Computed values

- Co4NiPtGa6 in I4/mmm: AM05 (remark: doubtful: it includes the strain energy of another functional's geometry) energy of mixing from Co2NiGa3 and Co2PtGa3 in the P4/mmm structure 0.895 meV/atom